DFT results

| compound | space group | case | functional | remark | electron affinity χ [eV] |
|---|---|---|---|---|---|
| Ga3PAsSb | Imm2 | (100) face, 4.1 Å thick layer | PBE | - | 3.9 |
| gallium monosulfide | - | Zn-for-Ga substitution in a sheet, substituted fraction x = 1/18 | PBE0@PBE | doubtful | 5.4 |
| MoSe2 | - | sheet | PBEsol | - | 3.8 |
| SnPbSSe | R3m | (11-20) face, 8.4 Å thick layer | vdW-DF-cx | - | 3.7 |
| indium(II) telluride | C2/m | (010) face, 8.9 Å thick layer | PBEsol | - | 4.5 |
| AlGa2SbAs2 | P3m1 | (11-20) face, 4.1 Å thick layer | PBEsol | - | 3.8 |
| SnGeSSe3 | Pm | 2D slab, thickness 1 layer | LDA | doubtful | 5.8 |
| MgCd2ZnO4 | P3m1 | (11-20) surface, 5.1 Å film | LDA | - | 4.5 |